Calculated properties

Task: estimate the PET-OMAD-S (machine-learned potential) result for Nb4Cu (Fmmm, #69).
Answer: Voigt–Reuss–Hill shear modulus 36.91 GPa, Hill-averaged Young's modulus 102.5 GPa, Poisson's ratio (Hill) 0.388, polycrystalline P-wave velocity 4.780 km s⁻¹, polycrystalline transverse sound velocity 2.047 km s⁻¹ and elastic Debye temperature θD 271.1 K

Q: What does MACE-MPA-0 (machine-learned potential) give for Sc3GaAl2N6 (P3m1, #156)?
A: The formation energy per atom is -1.35 eV/atom.

Task: estimate the WC result for LiAgHgSiSe3Te (P1, #1) (remark: doubtful: it includes the strain energy of another functional's geometry).
Answer: formation energy per atom -0.41 eV/atom

Task: estimate the PET-OMat-S (machine-learned potential) result for Hf2Ti4CN3 (C2, #5).
Answer: K0 191 GPa

Task: estimate the HSE result for HfHgS2 (R-3m).
Answer: computed Eg^dir 0.758 eV

Task: estimate the SCAN result for In3Al2N5 (I-4m2, #119).
Answer: computed band gap Eg 0.81 eV
In the lab, Al0.40In0.60N (alloy, P63mc) shows an optical gap of 2.3 eV (film, 298 K, apparent gap, high residual carrier concentration, optical transmittance).

Q: What does HSE06+D3 give for InCl2Br (C2/m, #12)?
A: The computed band gap Eg is 4.35 eV.

Q: What does r²SCAN-L give for ZrRhAl5 (P4/mmm, #123)?
A: The volume is 16.8 A^3/atom.

Task: estimate the MACE-MPA-0+D3(BJ) (machine-learned potential) result for LaSbAs2O8 (I-4).
Answer: formation energy per atom -2.01 eV/atom

Q: What does r²SCAN give for Lu6In2O (Fm-3m) (remark: without LO-TO splitting)?
A: The highest optical phonon frequency at Γ is 327 1/cm.

Q: What does PET-MAD-S 1.6 (machine-learned potential) give for Ti2CSi MAX phase (+0.5% biaxial strain parallel to (0001))?
A: The wavenumber of the lowest-lying optical phonon at the Brillouin zone centre (negative if imaginary) is 121.2 1/cm.

Q: What does GGA-PBEsol give for Ag2ZnSiSe4 (I-42m) (on the lattice of Ag2ZnSiS4)?
A: The wavenumber of the lowest-lying optical phonon at the Brillouin zone centre (negative if imaginary) is -39.79 1/cm.